- Ta<sub>5</sub>Ga<sub>2</sub>C<sub>3</sub> (R-3m): r2SCAN calculated band gap in the presence of spin-orbit coupling 0.00 eV
- YSc2AuN (P4/mmm): r2SCAN calculated band gap in the presence of spin-orbit coupling 0.00 eV